First-principles data

formula; space group; system; theory; DOS near E_F (about ±0.4 eV) [states/eV per atom]
NbMoSe3Te; P-3m1; Cl substituting for Te, 1 in 6; DFT-HSE06; 0.321